Simulation summary

With PBEsol, we obtain for TmAuSn (110) (space group F-43m, no. 216) (4.7 Å thick film) an average distance from each atom to its closest neighbor of 2.806 Å, a height difference between the highest and lowest nuclei in the film of 2.577 Å and a shortest interatomic distance of 2.805 Å.